Hf3Co8Cu(0001) slab (R3m, No. 160) by DFT (r2SCAN) -> surface energy 2.30 J/m2